Simulation summary

formula	symmetry	case	functional	IP [eV]
SiGeO4	P-421m	(100) surface, 8.7 Å film	r2SCAN meta-GGA	8.84